Computed values

compound & space group & case & theory & remark & result & expt. \\
\hline
fcc Ir & - & - & DFT-PBE & - & average DOS within approximately ±0.2 eV of the Fermi level 0.973 states/eV per atom; average Fermi velocity 7.545 10⁵ m/s; shear modulus (VRH average) 222.2 GPa; Hill-averaged Young's modulus 549.4 GPa; second-order elastic constant C$_{11}$ 584.9 GPa; second-order elastic constant C$_{12}$ 228.6 GPa & shear modulus = 209.7 GPa, Young's modulus = 517 GPa (fcc, 293 K, static), C11 = 580 GPa (single crystal, 300 K), C12 = 242 GPa (single crystal, 300 K) \\
Sr$_{2}$PtPd$_{3}$As$_{4}$ & Cm, no. 8 & +1.2% biaxial strain in the (001) plane & DFT-PBE & - & average DOS within approximately ±0.2 eV of the Fermi level 0.439 states/eV per atom; E(ε) − E(0) 2.607 meV/atom; mean biaxial stress (tension positive) 1.662 GPa & - \\
AlBSb$_{2}$ & C2/m, no. 12 & - & rev-vdW-DF2 & - & average DOS within approximately ±0.2 eV of the Fermi level 0.274 states/eV per atom & - \\
ZrTiGe$_{2}$Si$_{2}$ & F222, no. 22 & -0.75% biaxial strain in the (001) plane & DFT-PBE & - & average DOS within approximately ±0.2 eV of the Fermi level 0.362 states/eV per atom; E(ε) − E(0) 1.768 meV/atom; mean biaxial stress (tension positive) -2.151 GPa & - \\
Pd$_{2}$AgCu & Fm$\bar{3}$m, no. 225 & - & DFT-r2SCAN & doubtful & average DOS within approximately ±0.2 eV of the Fermi level 0.398 states/eV per atom & - \\
Sr2TiNbO6 & P4/mmm & - & SCAN & - & average DOS within approximately ±0.2 eV of the Fermi level 0.196 states/eV per atom & - \\
GaAlPN & Pmm2, no. 25 & - & DFT-PBEsol & doubtful & average DOS within approximately ±0.2 eV of the Fermi level 0.049 states/eV per atom & - \\
HfTa$_{2}$Nb$_{2}$N$_{5}$ & I4mm, no. 107 & +1.5% biaxial strain in the (001) plane & DFT-r2SCAN & doubtful & average DOS within approximately ±0.2 eV of the Fermi level 0.365 states/eV per atom & - \\